{"compound": "hydroxylated bixbyite In₂O₃(111) substrate with 3.4 × 10¹⁴ bridging OH groups/cm²", "system": "surface In atom (bonded to 5 O, and to N of the adsorbate; 1.7 Å below the adsorbate-free surface's top heavy atom; one of 3 alike) beside the adsorbed product of the step OH* + N2H4 → NHNH2* + H2O, coverage 0.56 per nm²", "method": "PBEsol ΔSCF on r2SCAN+rVV10 geometries", "remark": "the product may have lower forms", "ΔE_B(In 3d5/2) relative to the substrate line [eV]": 0.31}